IrAl(110) slab with Al/Ir termination carrying adsorbed Al(acac)(CH3), acac: acetylacetonate by rev-vdW-DF2 → shortest adsorbate-to-substrate Al–Ir bond distance 2.52 Å, shortest bond between an Al atom of the adsorbate and an Al atom of the surface 2.76 Å, shortest adsorbate-to-substrate C–Ir bond distance 2.21 Å, shortest adsorbate-to-substrate O–Al bond distance 1.86 Å, aluminum–carbon bond length in the adsorbate 1.95 Å, maximum C-C bond length within the adsorbate 1.52 Å